Computed values

We ran r2SCAN ΔSCF on r2SCAN+rVV10 geometries on a surface Co atom (bonded to 9 Co, and to Cl of the adsorbate; level with the adsorbate-free surface's top heavy atom; one of 6 alike) beside reacted SOCl2 (split into S (on Co), O (on Co) and 2 × Cl (on Co)) on adsorbate-free Co(0001) (θ = 1.19 nm⁻²) (remark: its calibration, in a metal, may not carry over; other products may be lower; about the mean of a spin-split line) and found that its Co 2p3/2 binding energy (referenced to the Fermi level, calibrated to one measured line) is 778.26 eV.